## Y4Sn3 (space group I-43d), neutral Y vacancy, 28-atom cell, Y-rich
r²SCAN results
formation energy: 3.2 eV

## TiNbGaC (space group P-6m2), neutral Ga vacancy (next to 6 Ga and 6 Ti), 32-atom cell, from the pure elements
r²SCAN+SOC results
remark: doubtful: it includes the strain energy of another functional's geometry
formation energy: 2.8 eV

## AlBrI2 (space group Cm), neutral I vacancy (2-fold site), 36-atom cell, from the pure elements
rVV10 results
formation energy: 3.8 eV

## KLuW2O8 (space group C2/c), neutral Lu vacancy, 48-atom cell, from the pure elements
r²SCAN results
formation energy: 15.7 eV

## tetragonal CaYPd₅Ge₂ (space group P4/mmm, No. 123), neutral interstitial hydrogen, 36-atom host supercell, chemical potentials taken from the elemental phases
HSE results
remark: doubtful: it includes the strain energy of another functional's geometry
formation energy: 0.0 eV

## Al5As3Sb2 (space group R3m), neutral Al-on-Sb antisite (site 2 of 2), 40-atom cell, from the pure elements
HSE results
remark: doubtful: it includes the strain energy of another functional's geometry
formation energy: 2.6 eV

## tetragonal Zr₂Sn (space group I4/mcm, No. 140), neutral tin monovacancy, Zr-rich limit, 24-atom supercell
N12 results
remark: doubtful: it includes the strain energy of another functional's geometry
formation energy: 1.8 eV

## orthorhombic ordered Mg₀.₄Cd₀.₆S (space group Imm2, No. 44), neutral cadmium-on-magnesium antisite defect, 30-atom host supercell, chemical potentials taken from the elemental phases
r²SCAN+D3(BJ) results
formation energy: 1.7 eV

## tetragonal SrCrNiP₂ (space group I4̄m2, No. 119), neutral strontium monovacancy, 25-atom host supercell, chemical potentials taken from the elemental phases
GGA-PBEsol results
formation energy: 2.9 eV

## rhombohedral Ta₃W₃Mo (space group R3m, No. 160), neutral molybdenum monovacancy, 28-atom host supercell, chemical potentials taken from the elemental phases
SCAN+rVV10 results
remark: doubtful: it includes the strain energy of another functional's geometry
formation energy: 5.1 eV

## AuCu3-type UPb3 (space group Pm-3m), neutral Pb-on-U antisite, 32-atom cell, U-rich
GGA-PBEsol results
remark: not the ground state
formation energy: -0.2 eV

## rhombohedral LiNiF₃ (space group R3̄, No. 148), neutral nickel monovacancy (site 2 of 2), 40-atom host supercell, chemical potentials taken from the elemental phases
GGA-PBEsol results
formation energy: 2.2 eV

## monoclinic Au₈Al (space group C2/m, No. 12), neutral gold monovacancy (site 3 of 3), Au-rich limit, 27-atom supercell
HSE results
remark: doubtful: it includes the strain energy of another functional's geometry
formation energy: 0.2 eV

## monoclinic Ca₃Ga₅ (space group P2₁/m, No. 11), neutral interstitial hydrogen, Ga-rich limit, 32-atom supercell
r²SCAN-L results
remark: doubtful: it includes the strain energy of another functional's geometry
formation energy: -0.2 eV

## orthorhombic Cu₃VSe₂Te₂ (space group Cmm2, No. 35), neutral copper monovacancy (site 1 of 2), 32-atom host supercell, chemical potentials taken from the elemental phases
PET-OMat-S (machine-learned potential) results
formation energy: 0.7 eV

## tetragonal Y₅Zn₂Bi (space group I4/mcm, No. 140), neutral zinc-on-yttrium antisite defect (14-fold site), 32-atom host supercell, chemical potentials taken from the elemental phases
GGA-PBEsol results
formation energy: 0.3 eV

## monoclinic ordered Ge₀.₈₇₅Si₀.₁₂₅ (space group Pm, No. 6), neutral native germanium interstitial, Ge-rich limit, 64-atom supercell
r²SCAN results
formation energy: 3.7 eV

## orthorhombic ordered Mg₀.₅Cd₀.₅Se₀.₂₅Te₀.₇₅ (space group Pmm2, No. 25), neutral tellurium monovacancy (site 2 of 2), 32-atom host supercell, chemical potentials taken from the elemental phases
GGA-PBEsol results
formation energy: 2.6 eV

## tetragonal Ba₅GaSi₂ (space group I4/mcm, No. 140), neutral barium monovacancy (13-fold site), 32-atom host supercell, chemical potentials taken from the elemental phases
r²SCAN results
formation energy: 1.4 eV

## Ba3Sr2Sb3 (space group P63/mcm), neutral Ba-on-Sr antisite, 32-atom cell, from the pure elements
HSE results
remark: doubtful: it includes the strain energy of another functional's geometry
formation energy: -0.1 eV

## C15 ZrFe₂, neutral zirconium-on-iron antisite defect, Fe-rich limit, 24-atom supercell
MACE-MPA-0 (machine-learned potential) results
formation energy: 2.5 eV

## monoclinic Ga₇P₃As₃Sb (space group Cm, No. 8), neutral gallium monovacancy (site 6 of 7), 42-atom host supercell, chemical potentials taken from the elemental phases
GGA-PBEsol results
remark: doubtful: it relaxed to a cell whose proportions differ from the given one's by over 8%
formation energy: 3.1 eV

## Sc5Cu2 (space group C2/c), neutral Cu interstitial, 28-atom cell, Cu-rich
HSE results
remark: doubtful: it includes the strain energy of another functional's geometry
formation energy: 0.2 eV

## monoclinic In₆AlAs₂Sb₅ (space group Cm, No. 8), neutral indium-on-antimony antisite defect (site 1 of 5), 42-atom host supercell, chemical potentials taken from the elemental phases
GGA-PBEsol results
remark: doubtful: it relaxed to a cell whose proportions differ from the given one's by over 8%
formation energy: 1.4 eV

## LaPdZnGe2 (space group I-4m2), neutral Ge vacancy, 25-atom cell, from the pure elements
optPBE-vdW results
remark: doubtful: it includes the strain energy of another functional's geometry
formation energy: 1.1 eV

## trigonal TiMoSi₂C₄ (space group P3m1, No. 156), neutral silicon monovacancy (site 2 of 2), 32-atom host supercell, chemical potentials taken from the elemental phases
GGA-PBEsol results
formation energy: 4.4 eV

## Ca2MgAu (space group P4/mmm), neutral Ca vacancy, 32-atom cell, from the pure elements
GGA-PBEsol results
formation energy: 1.5 eV

## monoclinic ordered Cd₀.₄Zn₀.₆S₀.₂Te₀.₈ (space group Cm, No. 8), neutral sulfur monovacancy, 40-atom host supercell, chemical potentials taken from the elemental phases
HSE results
remark: doubtful: it includes the strain energy of another functional's geometry
formation energy: 2.5 eV

## tetragonal Ti₄Mo₃Al₉ (space group P4/mmm, No. 123), neutral titanium monovacancy (site 3 of 3), 32-atom host supercell, chemical potentials taken from the elemental phases
MS-PBEl results
remark: doubtful: it includes the strain energy of another functional's geometry
formation energy: 1.6 eV

## tetragonal LaRhPdSbAs (space group P4/nmm, No. 129), neutral interstitial carbon, 30-atom host supercell, chemical potentials taken from the elemental phases
HSE results
remark: doubtful: it includes the strain energy of another functional's geometry
formation energy: 3.4 eV

## monoclinic AuAg₃ (space group C2/m, No. 12), neutral gold monovacancy, Ag-rich limit, 36-atom supercell
r²SCAN results
formation energy: 0.8 eV

## monoclinic Hf₃S₂Se₂Te₂ (space group C2, No. 5), neutral tellurium-on-sulfur antisite defect, 27-atom host supercell, chemical potentials taken from the elemental phases
r²SCAN+D3(BJ) results
formation energy: 1.4 eV